DFT results

single F atom on free-standing graphene, divacancy with 4 rim C → O substitutions / r²SCAN+rVV10 (remark: the atom probably desorbs more easily than it passes) / zero-point correction to the barrier to pass through the sheet from where it lands: -0.02 eV